Computed values

[rMS-RPBEl] SrSnS₂ [Pmc2₁]: computed gap between filled and empty levels = 0.142 eV
[hybrid DFT (HSE06)] Pb₃SSeTe [Imm2], point defect In_Pb (site 3 of 3), doped with 16.7% indium: computed gap between filled and empty levels = 0.000 eV
[hybrid DFT (HSE06)] KAgRuCl₆ [P312], point defect Se_Cl, doped with 16.7% selenium: computed gap between filled and empty levels = 1.206 eV, net spin moment of the cell = 1 μB, largest spin moment on one atom = 1.002 μB
[DFT (PBEsol)] CsMgTlCl₆ [P312]: computed gap between filled and empty levels = 2.516 eV